According to LDA, trigonal GaAl₃Sb₄ [P3m1, #156] (remark: doubtful: it includes the strain energy of another functional's geometry) has an E_f of -0.13 eV per atom.